Calculated properties

We ran HSEsol on rock salt calcium telluride in Fm-3m, No. 225 and found that its net magnetic moment μ is 0.00 μB/atom.
When rhombohedral As4CdGa4Se in R3m, No. 160 is calculated with r²SCAN, the net magnetic moment μ is 0.00 μB/atom.
We ran r²SCAN on Sr2Ag(AsO4)2 in C2/m and found that its net magnetic moment μ is 0.00 μB/atom.
When PtAu2 in P-3m1 is calculated with r²SCAN, the net magnetic moment μ is 0.00 μB/atom.